Computed values

* non-crystalline Ga₂O₃, H atom (neighbours Ga at 1.55 Å (which has 4 O); nearest O at 2.52 and 2.56 Å) at an O vacancy with one H 3.0 Å away (charge 0; as H on metal; the missing O was bonded to 3 Ga; the metals nearest to the vacant site are Ga at 1.2 Å, Ga at 1.8 Å, Ga at 2.5 Å, Ga at 3.1 Å and Ga at 3.2 Å): DFT (r2SCAN) (remark: a learned potential made the glass; this form is never the stable one in HSE06) s-projected atomic spin population (PAW sphere) 0.005 electrons
* In-Ga-Zn oxide (amorphous, 2:3:1 metal atomic ratio), In atom (neighbours O at 2.04, 2.07, 2.10 and 2.41 Å; nearest metal Zn at 2.93 Å; 1.41 Å from the defect) at an O vacancy (charge +1; the missing O was bonded to 1 In and 2 Ga; nearest metals In at 1.4 Å, Ga at 2.0 Å, Ga at 2.4 Å, In at 3.3 Å and Zn at 3.5 Å): DFT (r2SCAN) (remark: a learned potential made the glass; this form is never the stable one in HSE06) s-projected atomic spin population (PAW sphere) 0.041 electrons, α minus β p-electron population in the atom's PAW sphere 0.047 electrons, on-site d spin population (PAW sphere) 0.013 electrons
* reduced-density amorphous InGaZnO₄ (ρ = 4.75 g cm⁻³), In atom (neighbours O at 2.05, 2.15 and 2.18 Å; nearest metal Zn at 2.98 Å; 2.11 Å from the defect) with the most spin in its sphere at an O vacancy holding one H (charge 0; as H on metal; the missing O was bonded to 2 In and 1 Zn; nearest metals In at 2.1 Å, Zn at 2.5 Å, In at 2.5 Å, Zn at 2.6 Å and Zn at 3.7 Å): LAK on r²SCAN geometries (remark: a learned potential made the glass; this form is never the stable one in HSE06) s-projected atomic spin population (PAW sphere) 0.239 electrons, α minus β p-electron population in the atom's PAW sphere 0.097 electrons, on-site d spin population (PAW sphere) -0.011 electrons
* amorphous ternary oxide containing indium and gallium in a mole ratio of 2 to 1, O atom (neighbours In at 2.14 Å (which has 3 O), In at 2.18 Å (5 O), In at 2.19 Å (6 O), In at 2.39 Å (6 O); 2.81 Å from the defect) at an O vacancy holding one H (charge 0; as H on metal; the missing O was bonded to 2 In and 2 Ga; nearest metals Ga at 1.9 Å, Ga at 2.1 Å, In at 2.2 Å, In at 2.6 Å and Ga at 3.4 Å): DFT (r2SCAN) (remark: a learned potential made the glass; the structure isn't a minimum in HSE06; it may ionize in a larger cell; this form is never the stable one in HSE06) s-projected atomic spin population (PAW sphere) 0.010 electrons, α minus β p-electron population in the atom's PAW sphere 0.074 electrons
* In-Ga-Zn oxide (amorphous, 3:2:1 metal atomic ratio), In atom (neighbours O at 2.08, 2.10, 2.15, 2.15 and 2.18 Å; nearest metal Ga at 3.05 Å; 4.96 Å from the defect) at an O vacancy holding one H (charge 0; as H on metal; the missing O was bonded to 1 In, 1 Ga and 2 Zn; nearest metals Zn at 1.9 Å, Ga at 1.9 Å, Zn at 2.4 Å, In at 2.4 Å and Ga at 2.6 Å): HSE06 on r²SCAN geometries (remark: a learned potential made the glass; this form is never the stable one in HSE06) s-projected atomic spin population (PAW sphere) 0.001 electrons, α minus β p-electron population in the atom's PAW sphere 0.001 electrons, on-site d spin population (PAW sphere) 0.001 electrons
* amorphous Ga-Zn oxide (Ga:Zn = 5:1), H atom (neighbours Ga at 1.52 Å (which has 3 O); nearest O at 2.62 and 2.70 Å) at an O vacancy holding one H (charge 0; as H on metal; the missing O was bonded to 3 Ga; nearest metals Ga at 1.5 Å, Ga at 2.9 Å, Ga at 3.1 Å, Ga at 3.2 Å and Ga at 3.3 Å): HSE06 on r²SCAN geometries (remark: a learned potential made the glass; this form is never the stable one in HSE06) s-projected atomic spin population (PAW sphere) 0.000 electrons
* In-Ga-Zn oxide (amorphous, 3:1:1 metal atomic ratio), In atom (neighbours O at 2.02, 2.03, 2.12, 2.15 and 2.44 Å; nearest metal In at 3.17 Å; 4.7 Å from the defect) at an O vacancy holding one H (charge 0; as H on metal; the missing O was bonded to 2 In and 2 Zn; nearest metals Zn at 1.8 Å, In at 2.1 Å, Zn at 2.5 Å, In at 2.5 Å and Zn at 3.7 Å): DFT (r2SCAN) (remark: a learned potential made the glass; it may ionize in a larger cell; this form is never the stable one in HSE06) s-projected atomic spin population (PAW sphere) 0.004 electrons, α minus β p-electron population in the atom's PAW sphere 0.003 electrons, on-site d spin population (PAW sphere) 0.001 electrons
* amorphous ternary oxide containing indium and zinc in a mole ratio of 1 to 5, O atom (neighbours Zn at 1.98 Å (which has 4 O), Zn at 2.02 Å (4 O), Zn at 2.02 Å (4 O), In at 2.13 Å (4 O); 4.78 Å from the defect) at an O vacancy holding one H (charge 0; as H on metal; the missing O was bonded to 1 In and 3 Zn; nearest metals Zn at 1.9 Å, Zn at 2.2 Å, Zn at 2.2 Å, In at 2.7 Å and Zn at 3.1 Å): DFT (r2SCAN) (remark: a learned potential made the glass; it may ionize in a larger cell; this form is never the stable one in HSE06) s-projected atomic spin population (PAW sphere) 0.004 electrons, α minus β p-electron population in the atom's PAW sphere 0.046 electrons
* In-Ga-Zn oxide (amorphous, 1:4:1 metal atomic ratio), O atom (neighbours Ga at 1.83 Å (which has 4 O), Ga at 1.86 Å (3 O), Ga at 1.89 Å (4 O); 4.01 Å from the defect) at an O vacancy holding one H (charge 0; as H on metal; the missing O was bonded to 1 In, 1 Ga and 1 Zn; nearest metals Zn at 2.3 Å, Ga at 2.4 Å, In at 2.6 Å, Ga at 2.9 Å and Zn at 3.1 Å): LAK on r²SCAN geometries (remark: a learned potential made the glass; this form is never the stable one in HSE06) s-projected atomic spin population (PAW sphere) 0.007 electrons, α minus β p-electron population in the atom's PAW sphere 0.066 electrons
* amorphous ternary oxide containing gallium and zinc in a mole ratio of 1 to 5, H atom (neighbours Ga at 1.58 Å (which has 3 O), Zn at 1.76 Å (3 O); nearest O at 2.44 and 2.60 Å) at an O vacancy holding one H (charge 0; as H on metal; the missing O was bonded to 2 Ga and 1 Zn; nearest metals Ga at 1.8 Å, Ga at 1.8 Å, Zn at 1.9 Å, Zn at 3.3 Å and Zn at 3.4 Å): HSE06 on r²SCAN geometries (remark: a learned potential made the glass; it may ionize in a larger cell; this form is never the stable one in HSE06) s-projected atomic spin population (PAW sphere) 0.025 electrons
* amorphous ternary oxide containing indium and gallium in a mole ratio of 1 to 2, In atom (neighbours O at 2.10, 2.11, 2.12, 2.13, 2.21 and 2.40 Å; nearest metal Ga at 3.13 Å; 4.81 Å from the defect) at an O vacancy (charge +1; the missing O was bonded to 1 In and 2 Ga; nearest metals Ga at 1.6 Å, In at 1.8 Å, Ga at 2.6 Å, Ga at 3.3 Å and In at 3.4 Å): HSE06 on r²SCAN geometries (remark: a learned potential made the glass; this form is never the stable one in HSE06) s-projected atomic spin population (PAW sphere) 0.002 electrons, α minus β p-electron population in the atom's PAW sphere 0.002 electrons, on-site d spin population (PAW sphere) 0.001 electrons
* In-Ga-Zn oxide (amorphous, 4:2:3 metal atomic ratio), In atom (neighbours O at 2.07, 2.12, 2.13, 2.16 and 2.34 Å; nearest metal Zn at 3.11 Å; 5.35 Å from the defect) at an O vacancy holding one H (charge 0; as H on metal; the missing O was bonded to 3 In; nearest metals In at 2.1 Å, In at 2.2 Å, In at 2.3 Å, Ga at 3.0 Å and Zn at 3.4 Å): HSE06 on r²SCAN geometries (remark: a learned potential made the glass; it may ionize in a larger cell; this form is never the stable one in HSE06) s-projected atomic spin population (PAW sphere) 0.004 electrons, α minus β p-electron population in the atom's PAW sphere 0.000 electrons, on-site d spin population (PAW sphere) 0.001 electrons
* In-Ga-Zn oxide (amorphous, 4:1:1 metal atomic ratio), In atom (neighbours O at 2.05, 2.09 and 2.14 Å; nearest metal Zn at 3.14 Å; 1.86 Å from the defect) with the most spin in its sphere at an O vacancy with one H 4.2 Å away (charge 0; as H on metal; the missing O was bonded to 1 In and 2 Ga; the metals nearest to the vacant site are In at 1.9 Å, Zn at 2.0 Å, In at 2.4 Å, In at 2.5 Å and Ga at 3.4 Å): DFT (r2SCAN) (remark: a learned potential made the glass; the structure isn't a minimum in HSE06; this form is never the stable one in HSE06) s-projected atomic spin population (PAW sphere) 0.113 electrons, α minus β p-electron population in the atom's PAW sphere 0.093 electrons, on-site d spin population (PAW sphere) -0.001 electrons
* amorphous In-Ga-Zn oxide (In:Ga:Zn = 1:3:6), Zn atom (neighbours O at 1.88, 1.93 and 1.98 Å; nearest metal Ga at 2.66 Å; 4.66 Å from the defect) with the most spin in its sphere at an O vacancy holding one H (charge 0; as H on metal; the missing O was bonded to 2 Ga and 1 Zn; nearest metals Ga at 1.7 Å, Zn at 2.0 Å, Ga at 2.3 Å, Zn at 3.2 Å and Ga at 3.3 Å): DFT (r2SCAN) (remark: a learned potential made the glass; this form is never the stable one in HSE06) s-projected atomic spin population (PAW sphere) 0.068 electrons, α minus β p-electron population in the atom's PAW sphere 0.076 electrons, on-site d spin population (PAW sphere) 0.004 electrons
* amorphous ternary oxide containing gallium and zinc in a mole ratio of 1 to 1, Ga atom (neighbours O at 1.84, 1.84 and 1.87 Å; nearest metal Ga at 3.02 Å; 2.84 Å from the defect) with the most spin in its sphere at an O vacancy holding one H (charge 0; as H on metal; the missing O was bonded to 2 Ga and 2 Zn; nearest metals Zn at 1.8 Å, Ga at 2.1 Å, Zn at 2.6 Å, Ga at 2.8 Å and Zn at 3.1 Å): HSE06 on r²SCAN geometries (remark: a learned potential made the glass; it may ionize in a larger cell; this form is never the stable one in HSE06) s-projected atomic spin population (PAW sphere) 0.135 electrons, α minus β p-electron population in the atom's PAW sphere 0.092 electrons, on-site d spin population (PAW sphere) 0.006 electrons
* amorphous Ga-Zn oxide (Ga:Zn = 2:1), Zn atom (neighbours O at 1.86, 1.88 and 1.91 Å; nearest metal Ga at 3.10 Å; 2.3 Å from the defect) at an O vacancy (charge +1; the missing O was bonded to 2 Ga and 1 Zn; nearest metals Ga at 1.7 Å, Zn at 2.3 Å, Ga at 3.1 Å, Ga at 3.3 Å and Ga at 3.4 Å): HSE06 on r²SCAN geometries (remark: a learned potential made the glass; it may ionize in a larger cell; this form is never the stable one in HSE06) s-projected atomic spin population (PAW sphere) 0.003 electrons, α minus β p-electron population in the atom's PAW sphere 0.005 electrons, on-site d spin population (PAW sphere) 0.005 electrons
* amorphous In-Ga oxide (In:Ga = 1:1), O atom (neighbours Ga at 2.07 Å (which has 5 O), In at 2.17 Å (6 O), In at 2.20 Å (6 O), In at 2.34 Å (4 O); 4.18 Å from the defect) at an O vacancy holding one H (charge 0; as H on metal; the missing O was bonded to 1 In and 2 Ga; nearest metals In at 2.1 Å, Ga at 2.1 Å, Ga at 2.2 Å, Ga at 3.1 Å and In at 3.4 Å): LAK on r²SCAN geometries (remark: a learned potential made the glass; this form is never the stable one in HSE06) s-projected atomic spin population (PAW sphere) 0.009 electrons, α minus β p-electron population in the atom's PAW sphere 0.060 electrons
* amorphous In-Ga-Zn oxide (In:Ga:Zn = 1:3:2), H atom (neighbours Ga at 1.67 Å (which has 4 O), In at 2.12 Å (4 O); nearest O at 2.55 and 2.66 Å) at an O vacancy holding one H (charge 0; as H on metal; the missing O was bonded to 1 In and 2 Ga; nearest metals Ga at 1.7 Å, In at 2.2 Å, Ga at 2.8 Å, Ga at 2.8 Å and Ga at 3.3 Å): LAK on r²SCAN geometries (remark: a learned potential made the glass; this form is never the stable one in HSE06) s-projected atomic spin population (PAW sphere) 0.002 electrons
* amorphous ternary oxide containing indium and zinc in a mole ratio of 1 to 2, O atom (neighbours Zn at 1.97 Å (which has 4 O), Zn at 2.04 Å (4 O), Zn at 2.04 Å (4 O), In at 2.26 Å (5 O); 2.97 Å from the defect) at an O vacancy with one H 2.4 Å away (charge 0; as H on metal; the missing O was bonded to 2 In and 1 Zn; the metals nearest to the vacant site are In at 1.8 Å, Zn at 1.8 Å, In at 2.4 Å, In at 3.1 Å and Zn at 3.7 Å): LAK on r²SCAN geometries (remark: a learned potential made the glass; this form is never the stable one in HSE06) s-projected atomic spin population (PAW sphere) 0.005 electrons, α minus β p-electron population in the atom's PAW sphere 0.076 electrons
* amorphous ternary oxide containing indium and gallium in a mole ratio of 1 to 5, Ga atom (neighbours O at 1.82, 1.87, 1.88 and 1.89 Å; nearest metal Ga at 2.89 Å; 6.57 Å from the defect) at an O vacancy holding one H (charge 0; as H on metal; the missing O was bonded to 1 In and 2 Ga; nearest metals Ga at 1.8 Å, Ga at 2.2 Å, In at 2.2 Å, Ga at 2.9 Å and Ga at 3.3 Å): DFT (r2SCAN) (remark: a learned potential made the glass; it may ionize in a larger cell; this form is never the stable one in HSE06) s-projected atomic spin population (PAW sphere) 0.007 electrons, α minus β p-electron population in the atom's PAW sphere 0.004 electrons, on-site d spin population (PAW sphere) 0.001 electrons
* amorphous ternary oxide containing indium and zinc in a mole ratio of 5 to 1, H atom (neighbours In at 1.91 Å (which has 4 O), In at 1.96 Å (5 O); nearest O at 2.62 and 2.71 Å) at an O vacancy holding one H (charge 0; as H on metal; the missing O was bonded to 4 In; nearest metals In at 1.8 Å, In at 2.4 Å, In at 2.7 Å, In at 2.7 Å and Zn at 3.4 Å): DFT (r2SCAN) (remark: a learned potential made the glass; it may ionize in a larger cell; this form is never the stable one in HSE06) s-projected atomic spin population (PAW sphere) 0.017 electrons
* In-Ga-Zn oxide (amorphous, 1:1:2 metal atomic ratio), Zn atom (neighbours O at 1.87, 1.91 and 1.96 Å; nearest metal Ga at 3.02 Å; 2.51 Å from the defect) at an O vacancy with one H 2.2 Å away (charge 0; as H on metal; the missing O was bonded to 2 Ga and 1 Zn; the metals nearest to the vacant site are Ga at 1.9 Å, Zn at 2.5 Å, Ga at 2.7 Å, Zn at 3.1 Å and Zn at 3.2 Å): LAK on r²SCAN geometries (remark: a learned potential made the glass; this form is never the stable one in HSE06) s-projected atomic spin population (PAW sphere) 0.003 electrons, α minus β p-electron population in the atom's PAW sphere 0.009 electrons, on-site d spin population (PAW sphere) 0.010 electrons
* amorphous In-Ga-Zn oxide (In:Ga:Zn = 3:1:2), In atom (neighbours O at 2.06, 2.10, 2.13, 2.13 and 2.17 Å; nearest metal Zn at 2.87 Å; 6.23 Å from the defect) at an O vacancy holding one H (charge 0; as H on metal; the missing O was bonded to 2 In and 1 Ga; nearest metals Ga at 1.8 Å, In at 2.4 Å, In at 2.5 Å, Ga at 3.1 Å and Zn at 3.2 Å): DFT (r2SCAN) (remark: a learned potential made the glass; it may ionize in a larger cell; this form is never the stable one in HSE06) s-projected atomic spin population (PAW sphere) 0.003 electrons, α minus β p-electron population in the atom's PAW sphere 0.001 electrons, on-site d spin population (PAW sphere) 0.001 electrons
* In-Ga-Zn oxide (amorphous, 5:1:6 metal atomic ratio), H atom (neighbours Zn at 1.62 Å (which has 3 O), Zn at 1.81 Å (4 O), Zn at 1.90 Å (4 O); nearest O at 2.30 and 2.56 Å) at an O vacancy with one H 4.0 Å away (charge 0; as H on metal; the missing O was bonded to 4 Zn; the metals nearest to the vacant site are Zn at 1.7 Å, Zn at 1.9 Å, Zn at 2.0 Å, In at 2.5 Å and Zn at 3.2 Å): LAK on r²SCAN geometries (remark: a learned potential made the glass; it may ionize in a larger cell; this form is never the stable one in HSE06) s-projected atomic spin population (PAW sphere) 0.005 electrons